Relaxed structures from a DFT study of these cases, among others:
- a parallel bilayer of CdI2-type CaCl2 in AbC AbC stacking; sites lettered from the bottom, anions in capitals
- a parallel bilayer of CdI2-type CaCl2 in AbC BcA stacking; sites lettered from the bottom, anions in capitals
- a parallel bilayer of CdI2-type CaCl2 midway between AbC AbC and AbC BcA stacking; sites lettered from the bottom, anions in capitals
- a parallel bilayer of CdI2-type CaCl2 in AbC CaB stacking; sites lettered from the bottom, anions in capitals
- a parallel bilayer of CdI2-type CaCl2 sliding from AbC AbC to AbC BcA stacking; sites lettered from the bottom, anions in capitals
- a parallel bilayer of CdI2-type CaCl2 with its upper layer shifted 1/6 of the cell's long diagonal from AbC CaB stacking; sites lettered from the bottom, anions in capitals
- a parallel bilayer of CdI2-type CaCl2 with its upper layer shifted 5/12 of the cell's long diagonal from AbC CaB stacking; sites lettered from the bottom, anions in capitals
- a parallel bilayer of CdI2-type CaCl2 with its upper layer shifted 7/12 of the cell's long diagonal from AbC CaB stacking; sites lettered from the bottom, anions in capitals

They can include metastable forms, forms that only their symmetry keeps from distorting, and reference structures, such as a clean host or a free molecule. Many lattices were held, and may come from another functional.

A free-standing sheet (2 Ca and 4 Cl atoms), relaxed in r2SCAN+rVV10:
6
Lattice="3.5289 -2.0374 0 3.5289 2.0374 0 0 0 23" pbc="T T F"
Cl 0 0 6.819
Ca 2.353 0 8.232
Cl 4.705 0 9.644
Cl 4.705 0 13.356
Ca 0 0 14.768
Cl 2.353 0 16.181

A free-standing sheet (2 Ca and 4 Cl atoms), relaxed in r2SCAN+rVV10 with the layers' lateral shift held:
6
Lattice="3.5289 -2.0374 0 3.5289 2.0374 0 0 0 23" pbc="T T F"
Cl 0.004 0 6.959
Ca 2.354 0 8.371
Cl 4.7 0 9.783
Cl 5.887 0 13.217
Ca 1.175 0 14.629
Cl 3.525 0 16.041

A free-standing sheet (2 Ca and 4 Cl atoms), relaxed in r2SCAN+rVV10:
6
Lattice="3.5289 -2.0374 0 3.5289 2.0374 0 0 0 23" pbc="T T F"
Cl 0 0 7.192
Ca 2.353 0 8.604
Cl 4.705 0 10.015
Cl 0 0 12.985
Ca 2.353 0 14.396
Cl 4.705 0 15.808

A free-standing sheet (2 Ca and 4 Cl atoms), relaxed in r2SCAN+rVV10 with the layers' lateral shift held:
6
Lattice="3.5289 -2.0374 0 3.5289 2.0374 0 0 0 23" pbc="T T F"
Cl 7.056 0 7.152
Ca 2.351 0 8.565
Cl 4.708 0 9.975
Cl 0.585 0 13.025
Ca 2.942 0 14.435
Cl 5.295 0 15.848

A free-standing sheet (2 Ca and 4 Cl atoms), relaxed in r2SCAN+rVV10 with the layers' lateral shift held:
6
Lattice="3.5289 -2.0374 0 3.5289 2.0374 0 0 0 23" pbc="T T F"
Cl 0 0 7.132
Ca 2.352 0 8.544
Cl 4.705 0 9.954
Cl 1.177 0 13.046
Ca 3.529 0 14.456
Cl 5.881 0 15.868

A free-standing sheet (2 Ca and 4 Cl atoms), relaxed in r2SCAN+rVV10 with the layers' lateral shift held:
6
Lattice="3.5289 -2.0374 0 3.5289 2.0374 0 0 0 23" pbc="T T F"
Cl 0.003 0 7.177
Ca 2.354 0 8.59
Cl 4.701 0 9.997
Cl 1.769 0 13.003
Ca 4.116 0 14.41
Cl 6.467 0 15.823

A free-standing sheet (2 Ca and 4 Cl atoms), relaxed in r2SCAN+rVV10:
6
Lattice="3.5289 -2.0374 0 3.5289 2.0374 0 0 0 23" pbc="T T F"
Cl 0 0 7.235
Ca 2.353 0 8.648
Cl 4.705 0 10.052
Cl 2.353 0 12.948
Ca 4.705 0 14.352
Cl 0 0 15.765

A free-standing sheet (2 Ca and 4 Cl atoms), relaxed in r2SCAN+rVV10 with the layers' lateral shift held:
6
Lattice="3.5289 -2.0374 0 3.5289 2.0374 0 0 0 23" pbc="T T F"
Cl 7.054 0 6.967
Ca 2.351 0 8.38
Cl 4.711 0 9.79
Cl 3.523 0 13.21
Ca 5.883 0 14.62
Cl 1.18 0 16.033

A free-standing sheet (2 Ca and 4 Cl atoms), relaxed in rev-vdW-DF2:
6
Lattice="3.5297 -2.0379 0 3.5297 2.0379 0 0 0 23" pbc="T T F"
Cl 0 0 6.834
Ca 2.353 0 8.248
Cl 4.706 0 9.663
Cl 4.706 0 13.337
Ca 0 0 14.752
Cl 2.353 0 16.166

A free-standing sheet (2 Ca and 4 Cl atoms), relaxed in rev-vdW-DF2 with the layers' lateral shift held:
6
Lattice="3.5297 -2.0379 0 3.5297 2.0379 0 0 0 23" pbc="T T F"
Cl 0.004 0 6.964
Ca 2.355 0 8.378
Cl 4.701 0 9.792
Cl 5.888 0 13.208
Ca 1.175 0 14.622
Cl 3.526 0 16.036

A free-standing sheet (2 Ca and 4 Cl atoms), relaxed in rev-vdW-DF2:
6
Lattice="3.5297 -2.0379 0 3.5297 2.0379 0 0 0 23" pbc="T T F"
Cl 0 0 7.185
Ca 2.353 0 8.599
Cl 4.706 0 10.013
Cl 0 0 12.987
Ca 2.353 0 14.401
Cl 4.706 0 15.815

A free-standing sheet (2 Ca and 4 Cl atoms), relaxed in rev-vdW-DF2 with the layers' lateral shift held:
6
Lattice="3.5297 -2.0379 0 3.5297 2.0379 0 0 0 23" pbc="T T F"
Cl 7.057 0 7.147
Ca 2.352 0 8.561
Cl 4.71 0 9.975
Cl 0.585 0 13.025
Ca 2.943 0 14.439
Cl 5.297 0 15.853

A free-standing sheet (2 Ca and 4 Cl atoms), relaxed in rev-vdW-DF2 with the layers' lateral shift held:
6
Lattice="3.5297 -2.0379 0 3.5297 2.0379 0 0 0 23" pbc="T T F"
Cl 0 0 7.126
Ca 2.353 0 8.541
Cl 4.706 0 9.952
Cl 1.177 0 13.048
Ca 3.53 0 14.459
Cl 5.882 0 15.874

A free-standing sheet (2 Ca and 4 Cl atoms), relaxed in rev-vdW-DF2 with the layers' lateral shift held:
6
Lattice="3.5297 -2.0379 0 3.5297 2.0379 0 0 0 23" pbc="T T F"
Cl 0.003 0 7.17
Ca 2.354 0 8.585
Cl 4.702 0 9.995
Cl 1.769 0 13.005
Ca 4.117 0 14.415
Cl 6.468 0 15.83

A free-standing sheet (2 Ca and 4 Cl atoms), relaxed in rev-vdW-DF2:
6
Lattice="3.5297 -2.0379 0 3.5297 2.0379 0 0 0 23" pbc="T T F"
Cl 0 0 7.224
Ca 2.353 0 8.639
Cl 4.706 0 10.046
Cl 2.353 0 12.954
Ca 4.706 0 14.361
Cl 0 0 15.776

A free-standing sheet (2 Ca and 4 Cl atoms), relaxed in rev-vdW-DF2 with the layers' lateral shift held:
6
Lattice="3.5297 -2.0379 0 3.5297 2.0379 0 0 0 23" pbc="T T F"
Cl 7.055 0 6.97
Ca 2.352 0 8.385
Cl 4.712 0 9.798
Cl 3.524 0 13.202
Ca 5.884 0 14.615
Cl 1.181 0 16.03

A free-standing sheet (2 Ca and 4 Cl atoms), relaxed in optB86b-vdW:
6
Lattice="3.5212 -2.033 0 3.5212 2.033 0 0 0 23" pbc="T T F"
Cl 0 0 6.84
Ca 2.347 0 8.258
Cl 4.695 0 9.677
Cl 4.695 0 13.323
Ca 0 0 14.742
Cl 2.347 0 16.16

A free-standing sheet (2 Ca and 4 Cl atoms), relaxed in optB86b-vdW with the layers' lateral shift held:
6
Lattice="3.5212 -2.033 0 3.5212 2.033 0 0 0 23" pbc="T T F"
Cl 0.005 0 6.972
Ca 2.349 0 8.39
Cl 4.688 0 9.808
Cl 5.875 0 13.192
Ca 1.172 0 14.61
Cl 3.516 0 16.028

A free-standing sheet (2 Ca and 4 Cl atoms), relaxed in optB86b-vdW:
6
Lattice="3.5212 -2.033 0 3.5212 2.033 0 0 0 23" pbc="T T F"
Cl 0 0 7.185
Ca 2.347 0 8.602
Cl 4.695 0 10.02
Cl 0 0 12.98
Ca 2.347 0 14.398
Cl 4.695 0 15.815

A free-standing sheet (2 Ca and 4 Cl atoms), relaxed in optB86b-vdW with the layers' lateral shift held:
6
Lattice="3.5212 -2.033 0 3.5212 2.033 0 0 0 23" pbc="T T F"
Cl 7.04 0 7.148
Ca 2.346 0 8.566
Cl 4.698 0 9.983
Cl 0.583 0 13.017
Ca 2.935 0 14.434
Cl 5.284 0 15.852

A free-standing sheet (2 Ca and 4 Cl atoms), relaxed in optB86b-vdW with the layers' lateral shift held:
6
Lattice="3.5212 -2.033 0 3.5212 2.033 0 0 0 23" pbc="T T F"
Cl 0 0 7.128
Ca 2.347 0 8.546
Cl 4.695 0 9.961
Cl 1.174 0 13.039
Ca 3.521 0 14.454
Cl 5.868 0 15.872

A free-standing sheet (2 Ca and 4 Cl atoms), relaxed in optB86b-vdW with the layers' lateral shift held:
6
Lattice="3.5212 -2.033 0 3.5212 2.033 0 0 0 23" pbc="T T F"
Cl 0.003 0 7.171
Ca 2.349 0 8.59
Cl 4.691 0 10.003
Cl 1.765 0 12.997
Ca 4.107 0 14.41
Cl 6.452 0 15.829

A free-standing sheet (2 Ca and 4 Cl atoms), relaxed in optB86b-vdW:
6
Lattice="3.5212 -2.033 0 3.5212 2.033 0 0 0 23" pbc="T T F"
Cl 0 0 7.224
Ca 2.347 0 8.642
Cl 4.695 0 10.053
Cl 2.347 0 12.947
Ca 4.695 0 14.358
Cl 0 0 15.776

A free-standing sheet (2 Ca and 4 Cl atoms), relaxed in optB86b-vdW with the layers' lateral shift held:
6
Lattice="3.5212 -2.033 0 3.5212 2.033 0 0 0 23" pbc="T T F"
Cl 7.037 0 6.977
Ca 2.346 0 8.395
Cl 4.702 0 9.812
Cl 3.514 0 13.188
Ca 5.871 0 14.605
Cl 1.179 0 16.023

A free-standing sheet (2 Ca and 4 Cl atoms), relaxed in LDA:
6
Lattice="3.4518 -1.9929 0 3.4518 1.9929 0 0 0 23" pbc="T T F"
Cl 0 0 6.947
Ca 2.301 0 8.338
Cl 4.602 0 9.731
Cl 4.602 0 13.269
Ca 0 0 14.662
Cl 2.301 0 16.053

A free-standing sheet (2 Ca and 4 Cl atoms), relaxed in LDA with the layers' lateral shift held:
6
Lattice="3.4518 -1.9929 0 3.4518 1.9929 0 0 0 23" pbc="T T F"
Cl 0.002 0 7.074
Ca 2.302 0 8.465
Cl 4.599 0 9.858
Cl 5.756 0 13.142
Ca 1.15 0 14.535
Cl 3.45 0 15.926

A free-standing sheet (2 Ca and 4 Cl atoms), relaxed in LDA:
6
Lattice="3.4518 -1.9929 0 3.4518 1.9929 0 0 0 23" pbc="T T F"
Cl 0 0 7.313
Ca 2.301 0 8.704
Cl 4.602 0 10.098
Cl 0 0 12.902
Ca 2.301 0 14.296
Cl 4.602 0 15.687

A free-standing sheet (2 Ca and 4 Cl atoms), relaxed in LDA with the layers' lateral shift held:
6
Lattice="3.4518 -1.9929 0 3.4518 1.9929 0 0 0 23" pbc="T T F"
Cl 6.902 0 7.271
Ca 2.3 0 8.662
Cl 4.605 0 10.055
Cl 0.573 0 12.945
Ca 2.877 0 14.338
Cl 5.18 0 15.729

A free-standing sheet (2 Ca and 4 Cl atoms), relaxed in LDA with the layers' lateral shift held:
6
Lattice="3.4518 -1.9929 0 3.4518 1.9929 0 0 0 23" pbc="T T F"
Cl 0 0 7.25
Ca 2.301 0 8.641
Cl 4.602 0 10.032
Cl 1.151 0 12.968
Ca 3.452 0 14.359
Cl 5.753 0 15.75

A free-standing sheet (2 Ca and 4 Cl atoms), relaxed in LDA with the layers' lateral shift held:
6
Lattice="3.4518 -1.9929 0 3.4518 1.9929 0 0 0 23" pbc="T T F"
Cl 0.003 0 7.296
Ca 2.302 0 8.688
Cl 4.599 0 10.076
Cl 1.729 0 12.924
Ca 4.026 0 14.312
Cl 6.326 0 15.704

A free-standing sheet (2 Ca and 4 Cl atoms), relaxed in LDA:
6
Lattice="3.4518 -1.9929 0 3.4518 1.9929 0 0 0 23" pbc="T T F"
Cl 0 0 7.357
Ca 2.301 0 8.749
Cl 4.602 0 10.135
Cl 2.301 0 12.865
Ca 4.602 0 14.251
Cl 0 0 15.643

A free-standing sheet (2 Ca and 4 Cl atoms), relaxed in LDA with the layers' lateral shift held:
6
Lattice="3.4518 -1.9929 0 3.4518 1.9929 0 0 0 23" pbc="T T F"
Cl 6.901 0 7.082
Ca 2.3 0 8.473
Cl 4.606 0 9.865
Cl 3.448 0 13.135
Ca 5.754 0 14.527
Cl 1.153 0 15.918

A free-standing sheet (2 Ca and 4 Cl atoms), relaxed in r2SCAN+rVV10 with the layers' lateral shift held:
6
Lattice="3.5289 -2.0374 0 3.5289 2.0374 0 0 0 23" pbc="T T F"
Cl 3.529 2.032 7.055
Ca 2.353 -0.002 8.468
Cl 4.705 0.008 9.878
Cl 1.177 0.501 13.122
Ca 3.529 0.512 14.532
Cl 5.881 0.515 15.945
